Within rev-vdW-DF2//r2SCAN+rVV10, the reaction C6H6N* + NH3 → aniline + NH2* at a full inhibitor layer of aniline (bound by aniline → C6H6N* + ½ H2; 2.7 per nm²) on clean W(110) (1.48 nm² surface unit cell) (remark: r2SCAN+rVV10 missed its lab check on layers' densities and losses) is found to have an apparent barrier (transition state vs. separated reactants) of 0.38 eV, a reaction energy to the adsorbed products, relative to the separated reactants of 0.33 eV, a reaction energy from the separated reactants to the separated products of 1.35 eV and an energy of desorption of the volatile product of 1.03 eV.
Within rev-vdW-DF2//r2SCAN+rVV10, the reaction O-H* + Ru(EtCp)2 → O-Ru(EtCp)* + EtCpH (Ru(EtCp)2 = bis(ethylcyclopentadienyl)ruthenium) at a full inhibitor layer of aniline (bound by aniline + OH* → C6H6N* + H2O; 4.6 per nm²), less one molecule per cell, on hydroxylated monoclinic HfO2(-111), with 2.3 terminal OH and 2.3 bridging OH per nm² (1.31 nm² cell) (remark: not checked against measurements; from a constrained structure, not a true saddle) is found to have an apparent barrier (transition state vs. separated reactants) of 5.80 eV, an activation energy from the adsorbed state of 6.51 eV and a change in transition-state energy due to the inhibitor (inhibited − uninhibited, most favorable site on each) of 4.69 eV.
The reaction Ru(tmm)(CO)3 → Ru(tmm)(CO)2* + CO* (Ru(tmm)(CO)3 = tricarbonyl(trimethylenemethane)ruthenium) at a full inhibitor layer of 2,2,6,6-tetramethyl-3,5-heptanedione (enol) (bound by Hthd → C11H19O2* + ½ H2; 1.7 per nm²) on bare TiN(100) (1.78 nm² cell) was studied in optB88-vdW//r2SCAN+rVV10 (remark: not checked against measurements; from a constrained structure, not a true saddle), where its apparent barrier (transition state vs. separated reactants) equals 0.39 eV, its activation energy from the adsorbed state equals 1.03 eV and its change in transition-state energy due to the inhibitor (inhibited − uninhibited, most favorable site on each) equals 0.96 eV.
The reaction MoCl5 → MoCl4* + Cl* on (0001) surface of cobalt with all fcc hollow sites occupied by hydrogen atoms (0.84 nm² surface unit cell) was studied in rev-vdW-DF2//r2SCAN+rVV10 (remark: r2SCAN+rVV10 missed its lab check on barriers; the saddle may be that of another motion), where its apparent barrier (transition state vs. separated reactants) equals 0.22 eV.
Within rev-vdW-DF2//r2SCAN+rVV10, the reaction HfCl4 → HfCl3* + Cl* at a full inhibitor layer of butanethiol (bound by BuSH + OH* → C4H9S* + H2O; 5.5 per nm²) on hydroxylated (0001) face of hexagonal wurtzite ZnO with OH in bridging positions at 5.6 groups per nm² (1.44 nm² surface unit cell) (remark: not checked against measurements; a higher saddle may lie on the way; an unconfirmed saddle; other bonds change too; the polar slab has an unscreened field) is found to have an apparent barrier (transition state vs. separated reactants) of 2.28 eV and an activation energy from the adsorbed state of 2.57 eV.
The reaction Si-H* + MoCl5 → Si-Cl* + MoHCl4 at a full inhibitor layer of butanethiol (bound by BuSH + NH2* → C4H9S* + NH3; 3.4 per nm²), less one molecule per cell, on Si(100)-(2×1) with one Si–NH2 and one Si–H per dimer and all Si–NH2 sites along the same edge of the row (1.18 nm² surface unit cell) was studied in rev-vdW-DF2//r2SCAN+rVV10 (remark: not checked against measurements; an electron may have moved between the precursor and the surface), where its apparent barrier (transition state vs. separated reactants) equals -0.18 eV, its activation energy from the adsorbed state equals 0.94 eV and its change in transition-state energy due to the inhibitor (inhibited − uninhibited, most favorable site on each) equals 0.36 eV.
Within rev-vdW-DF2//r2SCAN+rVV10, the reaction Ru(EtCp)(dmpd) → C14H19Ru* + H* (by C-H scission; Ru(EtCp)(dmpd) = (2,4-dimethylpentadienyl)(ethylcyclopentadienyl)ruthenium) at a full inhibitor layer of acetylacetone (enol) (bound by Hacac → C5H7O2* + ½ H2; 2.7 per nm²), less one molecule per cell, on clean Cu(111) (1.48 nm² surface unit cell) (remark: not checked against measurements; the inhibitors move aside, over an unknown barrier) is found to have an apparent barrier (transition state vs. separated reactants) of 0.78 eV, an activation energy from the adsorbed state of 1.71 eV, a change in transition-state energy due to the inhibitor (inhibited − uninhibited, most favorable site on each) of 0.44 eV and a reaction energy to the adsorbed products, relative to the separated reactants of -0.01 eV.
Within r2SCAN+rVV10, the reaction [C5H7O2]* + TiCl4 → Cl* + [C5H7O2]TiCl3* at a full inhibitor layer of acetylacetone (enol) (bound by Hacac + OH* → C5H7O2* + H2O; 2.0 per nm²), less one molecule per cell, on amorphous TiO2 with 4.1 OH per 100 Å² of surface (1.46 nm² surface unit cell) (remark: not checked against measurements; from a constrained structure, not a true saddle; one patch of a glass that a learned potential made) is found to have an apparent barrier (transition state vs. separated reactants) of -0.29 eV and an activation energy from the adsorbed state of 0.67 eV.
The reaction [C4H9S]* + Ru(EtCp)2 → EtCp* + [C4H9S]Ru(EtCp) (Ru(EtCp)2 = bis(ethylcyclopentadienyl)ruthenium) at a full inhibitor layer of butanethiol (bound by BuSH → C4H9S* + ½ H2; 7.0 per nm²) on clean Rh(111) (0.99 nm² surface unit cell) was studied in r2SCAN+rVV10 (remark: not checked against measurements; a structure isn't fully relaxed; a surface atom is drawn up, over an unknown barrier; an inhibitor lifts off the surface, over an unknown barrier; from a constrained structure, not a true saddle; r2SCAN+rVV10's magnetism here may be an artefact), where its apparent barrier (transition state vs. separated reactants) equals 4.79 eV and its activation energy from the adsorbed state equals 5.40 eV.
The reaction Ru(EtCp)2 → C14H17Ru* + H* (by C-H scission; Ru(EtCp)2 = bis(ethylcyclopentadienyl)ruthenium) at a full inhibitor layer of butylphosphonic acid (bound by BuPO3H2 + OH* → PC4H10O3* + H2O; 3.8 per nm²), less one molecule per cell, on amorphous RuO2 film on Ru(0001) bearing 3.8 OH/nm² (model of the native oxide on Ru) (1.57 nm² surface unit cell) was studied in rev-vdW-DF2//r2SCAN+rVV10 (remark: not checked against measurements; a higher saddle may lie on the way; an unconfirmed saddle; its electronic state is in doubt; one patch of a glass that a learned potential made; the reference layer relaxed to a lower form), where its apparent barrier (transition state vs. separated reactants) equals 1.66 eV, its activation energy from the adsorbed state equals 2.44 eV and its change in transition-state energy due to the inhibitor (inhibited − uninhibited, most favorable site on each) equals 1.86 eV.
Within optB88-vdW//r2SCAN+rVV10, the reaction MoO2(acac)2 → C10H13MoO6* + H* (by C-H scission, on the surface's metal atoms; MoO2(acac)2 = bis(acetylacetonato)dioxomolybdenum) on distorted bare cubic TaN(100) surface (1.54 nm² surface unit cell) (remark: r2SCAN+rVV10 missed its lab check on barriers; a structure isn't fully relaxed; crowded by its periodic images; its electronic state is in doubt; other bonds change too; the ideal slab's distortion is peculiar to this cell) is found to have an apparent barrier (transition state vs. separated reactants) of -7.02 eV.
Within r2SCAN+rVV10, the reaction [C4H9S]* + Ru(EtCp)2 → EtCp* + [C4H9S]Ru(EtCp) (Ru(EtCp)2 = bis(ethylcyclopentadienyl)ruthenium) at a full inhibitor layer of butanethiol (bound by BuSH → C4H9S* + ½ H2; 6.5 per nm²) on clean (110) surface of NiAl (0.92 nm² surface unit cell) (remark: not checked against measurements; a surface atom is drawn up, over an unknown barrier; an inhibitor lifts off the surface, over an unknown barrier; from a constrained structure, not a true saddle) is found to have an apparent barrier (transition state vs. separated reactants) of 4.81 eV.
The reaction PhPO3H2 → C6H6O3P* + H* (by O-H scission, opening one of the surface's Si-O bonds; PhPO3H2 = phenylphosphonic acid) on methylated amorphous SiO2 as a model for SiOCH, with 2.8 Si–CH3 nm⁻² and 1.4 OH nm⁻² (1.45 nm² surface unit cell) was studied in optB88-vdW//r2SCAN+rVV10 (remark: r2SCAN+rVV10 missed its lab check on barriers; a lower path may exist; one patch of a glass that a learned potential made; the slab may have a lower form), where its apparent barrier (transition state vs. separated reactants) equals 0.13 eV.
Within optB88-vdW//r2SCAN+rVV10, the reaction [C2H4S2]H* + Hf(NMe2)4 → [C2H4S2]Hf(NMe2)3* + HNMe2 (Hf(NMe2)4 = tetrakis(dimethylamido)hafnium) at a full inhibitor layer of 1,2-ethanedithiol (bound by ethanedithiol + NH2* → C2H5S2* + NH3; 3.4 per nm²), less one molecule per cell, on amorphous Si3N4 with 4.3×10¹⁴ cm⁻² NH2 and 4.3×10¹⁴ cm⁻² NH (1.16 nm² surface unit cell) (remark: not checked against measurements; its edge-sharing tetrahedra may be unusually reactive; one patch of a glass that a learned potential made; the reference layer relaxed to a lower form; the slab has a lower form) is found to have an apparent barrier (transition state vs. separated reactants) of -0.90 eV, an activation energy from the adsorbed state of 0.27 eV, a reaction energy to the adsorbed products, relative to the separated reactants of -1.77 eV and a reaction energy from the separated reactants to the separated products of -1.20 eV.
The reaction Hf(NMe2)4 → Hf(NMe2)3* + NMe2* (Hf(NMe2)4 = tetrakis(dimethylamido)hafnium) at a full inhibitor layer of butanal (bound by butanal → C4H7O* + ½ H2; 5.4 per nm²), less one molecule per cell, on clean Pt(111) (1.67 nm² surface unit cell) was studied in rev-vdW-DF2//r2SCAN+rVV10 (remark: not checked against measurements; from a constrained structure, not a true saddle; the reference layer relaxed to a lower form), where its apparent barrier (transition state vs. separated reactants) equals 2.15 eV, its activation energy from the adsorbed state equals 2.69 eV and its change in transition-state energy due to the inhibitor (inhibited − uninhibited, most favorable site on each) equals 4.71 eV.
The reaction [C4H9S]* + MoCl5 → Cl* + [C4H9S]MoCl4 at a full inhibitor layer of butanethiol (bound by BuSH → C4H9S* + ½ H2; 5.0 per nm²) on (2×1) oxygen-covered Mo(110) surface (½ ML in threefold sites) (1.82 nm² surface unit cell) was studied in optB88-vdW//r2SCAN+rVV10 (remark: not checked against measurements; an unconfirmed saddle), where its apparent barrier (transition state vs. separated reactants) equals 0.08 eV.